LDA gives the V(In)^{0} defect in InGa2As3 (space group Cm) (calculated in a cell of 30 atoms) an average outward breathing displacement of the defect's nearest neighbours of -0.388 angstrom and a largest displacement of a host atom of 0.483 angstrom. PBEsol predicts that the V(N)^{0} defect in sinoite (Si2N2O) (calculated in a cell of 30 atoms) has an average outward breathing displacement of the defect's nearest neighbours of -0.087 angstrom and a largest displacement of a host atom of 0.281 angstrom. PBEsol gives the Cd(Zr)^{0} defect in CdZrN2 (space group R-3m) (calculated in a cell of 28 atoms) an average outward breathing displacement of the defect's nearest neighbours of 0.160 angstrom and a largest displacement of a host atom of 0.161 angstrom. PBEsol predicts that the V(Ba)^{0} defect in Ba2HfNbO6 (space group P4/mmm) (calculated in a cell of 30 atoms) has an average outward breathing displacement of the defect's nearest neighbours of 0.067 angstrom and a largest displacement of a host atom of 0.118 angstrom. rev-vdW-DF2 predicts that the Mo(Se)^{0} defect in ordered MoSe0.5Te1.5 (space group P3m1) (calculated in a cell of 24 atoms) has an average outward breathing displacement of the defect's nearest neighbours of -0.135 angstrom and a largest displacement of a host atom of 0.139 angstrom. PBE predicts that the V(C)^{0} defect (site 6 of 8) in TiSiC2 (space group P3m1) (calculated in a cell of 48 atoms) has an average outward breathing displacement of the defect's nearest neighbours of -0.033 angstrom and a largest displacement of a host atom of 0.078 angstrom. rev-vdW-DF2 predicts that the V(S)^{0} defect (next to 3 Ta) in TaWS4 (space group P-6m2) (calculated in a cell of 24 atoms) has an average outward breathing displacement of the defect's nearest neighbours of 0.154 angstrom and a largest displacement of a host atom of 0.329 angstrom. r²SCAN predicts that the V(Si)^{0} defect (next to 1 Ge and 3 Si) in ordered Ge0.25Si0.75 (space group P3m1) (calculated in a cell of 72 atoms) has an average outward breathing displacement of the defect's nearest neighbours of -0.109 angstrom and a largest displacement of a host atom of 0.247 angstrom. PBEsol predicts that the Ru(Ni)^{0} defect in RuNiAl3 (space group I4mm) (calculated in a cell of 25 atoms) has an average outward breathing displacement of the defect's nearest neighbours of 0.003 angstrom and a largest displacement of a host atom of 0.060 angstrom. PBE gives the V(As)^{0} defect in B6As (space group R-3m) (calculated in a cell of 28 atoms) an average outward breathing displacement of the defect's nearest neighbours of 0.080 angstrom and a largest displacement of a host atom of 0.228 angstrom. PBEsol gives the V(O)^{0} defect in ordered Ba0.5Sr0.5O (space group C2/m) (-3.6% biaxial strain in the (11-20) plane (cubic {110}), 36-atom supercell) an average outward breathing displacement of the defect's nearest neighbours of 0.095 angstrom and a largest displacement of a host atom of 0.127 angstrom. PBE+D3(BJ) gives the Se(Te)^{0} defect (site 1 of 8) in Bi3Sb3SeTe8 (space group P1) (calculated in a cell of 30 atoms) an average outward breathing displacement of the defect's nearest neighbours of -0.040 angstrom and a largest displacement of a host atom of 0.061 angstrom. PBE predicts that the V(Nb)^{0} defect in NbN (space group I4_1md) (calculated in a cell of 36 atoms) has an average outward breathing displacement of the defect's nearest neighbours of 0.113 angstrom and a largest displacement of a host atom of 0.118 angstrom. PBEsol predicts that a neutral I vacancy in CsGeBr2I (space group Pm) (30-atom cell) has an average outward breathing displacement of the defect's nearest neighbours of -0.027 angstrom and a largest displacement of a host atom of 0.247 angstrom. PBE predicts that the Ba(Na)^{0} defect in Na2Li2Ba3SrH12 (space group P-4m2) (calculated in a cell of 40 atoms) has an average outward breathing displacement of the defect's nearest neighbours of 0.104 angstrom and a largest displacement of a host atom of 1.067 angstrom. PBEsol gives the V(Ag)^{0} defect (site 1 of 4) in AuAg9In2 (space group P4/mmm) (calculated in a cell of 24 atoms) an average outward breathing displacement of the defect's nearest neighbours of -0.034 angstrom and a largest displacement of a host atom of 0.103 angstrom. LDA predicts that a neutral N vacancy (next to 3 Al and 3 In) in ScInAlN3 (space group P3m1) (24-atom cell) has an average outward breathing displacement of the defect's nearest neighbours of 0.033 angstrom and a largest displacement of a host atom of 0.142 angstrom. PBE+D3(BJ) gives a neutral S vacancy (site 3 of 4) in NbMoS4 (space group R3m) (24-atom cell) an average outward breathing displacement of the defect's nearest neighbours of -0.012 angstrom and a largest displacement of a host atom of 0.054 angstrom. PBEsol gives the P(Ga)^{0} defect in GaP (space group R-3m) (biaxially strained by +0.75% in the (0001) plane, cell of 28 atoms) an average outward breathing displacement of the defect's nearest neighbours of 0.040 angstrom and a largest displacement of a host atom of 0.143 angstrom. PBE predicts that the V(P)^{0} defect (site 2 of 2) in ordered AlP0.75As0.25 (space group P-4m2) (biaxially strained by +1.5% in the (001) plane, cell of 32 atoms) has an average outward breathing displacement of the defect's nearest neighbours of -0.157 angstrom and a largest displacement of a host atom of 0.202 angstrom. PBEsol predicts that the As(In)^{0} defect (next to 1 As and 3 Sb) in CuPt-ordered InAs0.5Sb0.5 (calculated in a cell of 28 atoms) has an average outward breathing displacement of the defect's nearest neighbours of -0.044 angstrom and a largest displacement of a host atom of 0.083 angstrom. PBE predicts that the Fe(Ni)^{0} defect in NiFe (space group R-3m) (calculated in a cell of 32 atoms) has an average outward breathing displacement of the defect's nearest neighbours of 0.011 angstrom and a largest displacement of a host atom of 0.024 angstrom. r²SCAN gives the V(Re)^{0} defect in ReRuB4 (space group P-6m2) (calculated in a cell of 24 atoms) an average outward breathing displacement of the defect's nearest neighbours of -0.034 angstrom and a largest displacement of a host atom of 0.051 angstrom. r²SCAN predicts that the V(Pd)^{0} defect in Li2CdPd (space group Fm-3m) (calculated in a cell of 32 atoms) has an average outward breathing displacement of the defect's nearest neighbours of -0.040 angstrom and a largest displacement of a host atom of 0.135 angstrom.